{"compound": "AlInBeSe4", "space_group": "I-4", "method": "MACE-MPA-0 (machine-learned potential)", "Voigt–Reuss–Hill shear modulus [GPa]": 22.82, "Hill-averaged Young's modulus [GPa]": 57.94, "elastic stiffness coefficient c11 [GPa]": 60.18, "elastic stiffness coefficient c12 [GPa]": 29.20, "elastic stiffness coefficient c13 [GPa]": 34.03, "elastic stiffness coefficient c33 [GPa]": 62.94}